Computed values

With rev-vdW-DF2, we obtain for the Si2H6 adsorbate on Ir(111) precovered with acetylacetonate (acac) at an areal density of 1.9 nm⁻² (1.61 nm² cell, acac: acetylacetonate) (remark: an adsorbed state may be short-lived; only a state on top of the layer, and a chemisorbed one may have been missed; it may split as it lands) a maximum Si–H bond distance in the adsorbate of 1.50 angstrom and a r(Si–Si) within the adsorbate of 2.35 angstrom.